Calculated properties

Formula; Case; Functional; Remark; Result
bond scission HCHO* → CH₂* + O* on Mo(110) bearing 1.1 coadsorbed toluene per nm²; 1.75 nm² cell; rev-vdW-DF2; this method missed its lab check on clean surfaces' barriers; "barrier height from the adsorbed reactant to the transition state 0.40 eV; reverse Ea relative to isolated adsorbed products 1.93 eV"
N₂O(ads) → NO(ads) + N(ads) on Rh(111) with 1.3 nm⁻² of preadsorbed hexafluoroacetylacetonate; 1.57 nm² cell, hfac: hexafluoroacetylacetonate; optB88-vdW//rev-vdW-DF2; the same calculation in rev-vdW-DF2 missed its lab check on clean surfaces' barriers; "barrier height from the adsorbed reactant to the transition state 0.27 eV; reverse Ea relative to isolated adsorbed products 2.09 eV; energy of the activated complex relative to the reactant in the gas phase -0.30 eV"